[GAM] AsGa3N2 (space group P3m1), neutral V_As center (site 1 of 2), 36-atom cell, from the pure elements (remark: doubtful: it includes the strain energy of another functional's geometry): formation energy = -3.3 eV
[r²SCAN] AuFeZn(110) surface (space group P4/nmm), 8.3 Å film: surface energy = 1.3 J/m2
[HSE06] Al2Cu3Hf2Ni(11-20) surface (space group P3m1), 10.4 Å film: density of states within about 0.2 eV of the Fermi level = 0.422 states/eV per atom
[rVV10] MoSSe (space group Pmmn), 2D slab, 1 layer: cleavage energy = 0.5 J/m2
[r²SCAN] ordered Cd0.6Zn0.4S0.4Te0.6(11-20) surface (space group R3m), 6.4 Å film: electron affinity = 3.6 eV
[HSE06] ordered Mg0.5Zn0.5Sn2O3, neutral Mg_Sn center (site 3 of 4) in a sheet, 36-atom cell (remark: doubtful): ionization potential = 5.6 eV
[GAM] LaCoIrGe2 (space group I-4m2), (100) surface, 8.2 Å film (remark: doubtful: it includes the strain energy of another functional's geometry): surface energy = 1.3 J/m2
[optB88-vdW] Cl15CoZr6 (space group Im-3m), neutral V_Cl center (site 1 of 2), 44-atom cell: net spin moment of the cell = 0.963 μB, largest spin moment on one atom = 0.360 μB
[PBEsol] cubic double perovskite AlO6Sr2Ta, Mo_Al center, 1 in 4 (remark: doubtful: it includes the strain energy of another functional's geometry): substitution energy = 4.6 eV
[PBEsol] Au4CoCuSn8 (space group P-1): formation energy = -0.2 eV/atom
[optB88-vdW] GeInPd4Pt (space group P4/mmm), Ag_Pt center, 1 in 4 (remark: doubtful: it includes the strain energy of another functional's geometry): substitution energy = 0.0 eV
[r²SCAN] F6K3La(010) surface (space group C2/m), 6.7 Å film: ionization potential = 7.5 eV
[PET-MAD-S 1.6 (machine-learned potential)] ZrTa2Nb3 (space group P4/mmm), neutral Zr vacancy, 24-atom cell, from the pure elements: formation energy = 3.0 eV
[PBEsol] AgAu4Ga2La (space group R-3m): density of states within about 0.2 eV of the Fermi level = 0.348 states/eV per atom, shear modulus (Hill average) = 25.56 GPa, Young's modulus (Hill average) = 70.92 GPa, elastic constant C11 = 163.0 GPa, elastic constant C12 = 94.81 GPa, elastic constant C13 = 81.32 GPa
[HSE06] AsNSr2Zn (space group P21/m): formation energy = -0.9 eV/atom
[rev-vdW-DF2] ilmenite-type ZnSnO3 (space group R-3), Hf substituting for Zn, 1 in 8 (remark: doubtful: it includes the strain energy of another functional's geometry): substitution energy = -4.3 eV
[LDA] Ag2AuCa3PSb2 (space group Amm2) (remark: doubtful: it includes the strain energy of another functional's geometry): formation energy = -0.7 eV/atom
[LDA] MoN2Ti (space group P63/mmc), neutral Ti_Mo center, 32-atom cell, from the pure elements (remark: doubtful: it includes the strain energy of another functional's geometry): formation energy = -2.4 eV
[v2-sregTM] BaMgS2O8 (space group R-3): electron effective mass = 0.49 m_e
[PBEsol] CaSO4 (space group I41/a), neutral Ca vacancy, 24-atom cell: calculated widest gap near the Fermi level = 6.095 eV, calculated gap between filled and empty levels = 0.000 eV
[PBEsol] Mg6In2N (space group Fm-3m), (111) surface, 20.4 Å film: calculated band gap = 0.0 eV
[HISS] AlGa2Ni2, (11-20)-cut slab, about 8 Å thick (on the ordered crystal's own axes): calculated band gap = 0.0 eV
[PBEsol] AgCd2GaS4 (space group I-42m) (remark: without LO-TO splitting): highest zone-center phonon = 334 cm-1
[r²SCAN] BiNSc3 (space group R-3m): density of states within about 0.4 eV of the Fermi level = 0.888 states/eV per atom
[BEEF-vdW] BRh3Sn (space group P4/mbm) (remark: doubtful: it includes the strain energy of another functional's geometry): formation energy = -0.4 eV/atom
[HSEsol] CaFe2Si2 (space group I4/mmm), neutral V_Si center, 25-atom cell: density of states within about 0.4 eV of the Fermi level = 0.368 states/eV per atom, spin polarisation near the Fermi level = -4.00 %, net spin moment of the cell = 25.33 μB, largest spin moment on one atom = 2.922 μB
[r2SCAN+SOC] Ti5Ru8Al3 (space group P2/m), neutral Ti vacancy (next to 8 Ru), 32-atom cell: density of states within about 0.4 eV of the Fermi level = 0.634 states/eV per atom
[HSEsol] AuNi2Sn4(11-20) surface (space group R-3m), 8.4 Å film: calculated band gap = 0.0 eV
[r²SCAN] Al2CO (space group I-42d): volume = 11 Å³/atom
[rVV10] PtS6SnZr (space group P3m1), Ta_Zr center, 1 in 4 (remark: doubtful): net spin moment of the cell = 0.103 μB, largest spin moment on one atom = 0.029 μB
[optPBE-vdW] Ge11Sn (space group P1), Al_Ge center (site 9 of 11), 1 in 33 (remark: doubtful: it includes the strain energy of another functional's geometry): substitution energy = -0.1 eV
[PBEsol+DMFT] Fe8Co4Si3Ge (space group P-43m): calculated band gap = 0.0 eV